Crystal, Space group, Functional, Bulk modulus [GPa]
trigonal PdNi₂InSb, P3m1, HSE06, 133
In2PAs, R-3m, PBEsol, 55